## Y3Zn3Sn2 (Cmcm)
r2SCAN results
formation energy per atom: -0.6 eV per atom

## Ba4La2Cu7O15 (Cmmm)
r2SCAN results
formation energy per atom: -1.9 eV per atom

## Pt7SnP2 (I4/mmm)
r2SCAN results
formation energy per atom: -0.4 eV per atom

## Pt2AlSn4 (R-3m)
r2SCAN results
formation energy per atom: -0.4 eV per atom

## Cs4PbCl6 (R-3c)
r2SCAN+rVV10 results
formation energy per atom: -2.1 eV per atom

## ZnGa3ON3 (P1)
r2SCAN results
formation energy per atom: -0.8 eV per atom

## K2TcBr2Cl4 (C2/m)
r2SCAN+rVV10 results
formation energy per atom: -1.6 eV per atom

## SrPdPt2Ga4 (R-3m)
r2SCAN results
formation energy per atom: -0.7 eV per atom

## Sc3Zn2In (P4/mmm)
r2SCAN results
formation energy per atom: -0.5 eV per atom

## Ba8Pd5Au (I-4)
r2SCAN results
formation energy per atom: -0.5 eV per atom

## CuZn2SeO6 (C2/c)
r2SCAN results
formation energy per atom: -1.0 eV per atom

## Sr2CoTiO6 (Fm-3m)
r2SCAN+U results
formation energy per atom: -2.7 eV per atom